When MoTiSi3C5 (space group P3m1) is calculated with DFT (PBEsol), the volume is 11 Å³/atom.